When interstitial H in amorphous In-W-Zn oxide (In:W:Zn = 3:1:2) (155-atom sample no. 3) is calculated with r2SCAN + transition-state theory (remark: a learned potential made the glass; not checked against measurements), the proton-to-deuteron diffusion coefficient ratio at 100 °C is 2.7, the proton-to-deuteron diffusion coefficient ratio at 200 °C is 2.3, the proton-to-deuteron diffusion coefficient ratio at 300 °C is 2.0 and the proton-to-deuteron diffusion coefficient ratio at 400 °C is 1.9.
We ran PBEsol on HSE06 geometries on La on Zr's site next to Ta on Hf's site in HfZrO4 (Pc) (polar orthorhombic phase, Hf and Zr in alternate (001) planes, charge +1, spin 1/2, about C1 symmetry, nucleus: Zr with 7 O at 2.02 to 2.27 Å, 2.12 Å from the atom with the most spin) (remark: a lower, rearranged state exists) and found that its quadrupole interaction constant eQV_zz/h for zirconium-91 is 40.8 MHz and its spin density integrated over the atom's Voronoi cell is -0.009 electrons.
We ran HISS on DB_As (back bonds to two Ga and one In) near the interface of Al2O3 with (110)-oriented In0.5Ga0.5As (1.1 Å into the In0.5Ga0.5As from interface 2, the lower (110) face of In0.5Ga0.5As against Al2O3, total charge -1, reaction: As-H + H in a bond of the channel → bare As + H2) (remark: one path at one site in one model; the bonds that change differ from those named; not checked against measurements) and found that its energy of the transition state relative to the neutral dangling bond alone, H2 in the gas and an electron at the conduction edge of In0.5Ga0.5As is 2.05 eV.
When gaseous BCl2(dmae) (name: dichloro(2-dimethylaminoethoxy)borane) is calculated with G0W0@ωB97X-D3(BJ)//ωB97X-D3(BJ) (remark: not checked against measurements), the IE of occupied level 19, numbered from the top with degenerate levels merged is 20.7 eV, the IE of occupied level 20, numbered from the top with degenerate levels merged is 22.4 eV, the IE of occupied level 21, numbered from the top with degenerate levels merged is 24.1 eV, the IE of occupied level 22, numbered from the top with degenerate levels merged is 24.3 eV, the IE of occupied level 23, numbered from the top with degenerate levels merged is 24.9 eV and the IE of occupied level 24, numbered from the top with degenerate levels merged is 30.2 eV.